Calculated properties

## the aqueous half-reaction [Cu(CH3O3S)(H2O)5]⁺ + e⁻ ⇌ [Cu(CH3O3S)(H2O)3] + 2 H2O, ligand, in any protonation state: methanesulfonate
LC-ωPBE-D3(BJ)/SMD//B3LYP-D4 with no outer waters and a literature proton hydration energy results
remark: the same calculation in ωB97M-V/SMD missed its lab check; the method's mean absolute error on like measurements is 0.44 V
standard reduction potential E° versus the standard hydrogen electrode: 0.66 V

## reduction half-reaction [RuF(OH)<sub>2</sub>(H<sub>2</sub>O)<sub>3</sub>]⁺ + H⁺ + e⁻ ⇌ [RuF(OH)(H<sub>2</sub>O)<sub>4</sub>]⁺ in aqueous solution
PBE0-D3(BJ)/SMD//B3LYP-D4 with no outer waters results
remark: the same calculation in ωB97M-V/SMD missed its lab check; the method's mean absolute error on like measurements is 0.38 V
standard reduction potential E° versus the standard hydrogen electrode: 0.90 V

## the aqueous half-reaction [FeF4(H2O)2]⁻ + e⁻ ⇌ [FeF4]²⁻ + 2 H2O
LC-ωPBE-D3(BJ)/SMD//B3LYP-D4 with no outer waters and a literature proton hydration energy results
remark: the same calculation in ωB97M-V/SMD missed its lab check; the method's mean absolute error on like measurements is 0.44 V
standard reduction potential E° versus the standard hydrogen electrode: -0.13 V

## half-reaction [WO2(OH)(H2O)3]⁺(aq) + H⁺(aq) + e⁻ → [WO(OH)2(H2O)3]⁺(aq)
LC-ωPBE-D3(BJ)/SMD//B3LYP-D4 with no outer waters results
remark: the same calculation in ωB97M-V/SMD missed its lab check; the method's mean absolute error on like measurements is 0.44 V
standard reduction potential E° versus the standard hydrogen electrode: -0.13 V

## aqueous half-reaction [Mn(OH)3(H2O)3] + H⁺ + e⁻ ⇌ [Mn(OH)2(H2O)3] + H2O
ωB97M-V/C-PCM//B3LYP-D4 with no outer waters results
remark: the same calculation in ωB97M-V/SMD missed its lab check
standard reduction potential E° versus the standard hydrogen electrode: 0.66 V

## aqueous half-reaction [MoO(OH)(H2O)4]²⁺ + H⁺ + e⁻ ⇌ [MoO(H2O)5]²⁺
PBE0-D3(BJ)/SMD//B3LYP-D4 with 12 explicit outer waters results
remark: the method's mean absolute error on like measurements is 0.19 V; a structure keeps a stray imaginary mode
standard reduction potential E° versus the standard hydrogen electrode: -0.13 V

## aqueous half-reaction [CrO2(OH)2] + 2 H2O + 3 H⁺ + 3 e⁻ ⇌ [Cr(OH)3(H2O)3]
LC-ωPBE-D3(BJ)/SMD//B3LYP-D4 with no outer waters results
remark: the same calculation in ωB97M-V/SMD missed its lab check; the method's mean absolute error on like measurements is 0.44 V
standard reduction potential E° versus the standard hydrogen electrode: 1.23 V

## aqueous half-reaction [Ru(C2H8N2)(H2O)4]³⁺ + e⁻ ⇌ [Ru(C2H8N2)(H2O)4]²⁺, ligand, in any protonation state: ethylenediamine
ωB97M-V/SMD//B3LYP-D4 with no outer waters and a literature proton hydration energy results
remark: this method missed its lab check; the method's mean absolute error on like measurements is 0.49 V
standard reduction potential E° versus the standard hydrogen electrode: 0.75 V